Computed values

formula, system, functional, remark, "integral reaction energy at this coverage, averaged from zero coverage [eV]"
"N-covered Rh(100) at a coverage of 7.0 N atoms/nm², starting from the clean surface", "reaction N(g) → N(surface), periodic surface cell, 1.15 nm² in area", r2SCAN+rVV10, this method missed its lab check; its electronic state is in doubt; r2SCAN+rVV10's magnetism here may be an artefact, -5.46
"Br-covered Al(100) at a coverage of 12.6 Br atoms/nm², starting from the clean surface", "reaction Br(g) → Br(surface), periodic surface cell, 1.27 nm² in area", RPBE//r2SCAN+rVV10, "r2SCAN+rVV10 missed its lab check; a rebuilt layer, which a real surface needn't reach", -2.52